crystal; space group; case; theory; mean distance to the nearest neighbour [Å]; distance between the film's outermost nuclei [Å]; shortest distance between two atoms [Å]
rhombohedral ordered W₀.₂₅Mo₀.₇₅; R3̄m; (0001) facet, 5.4 Å thin film; PBEsol; 2.521; 3.942; 2.491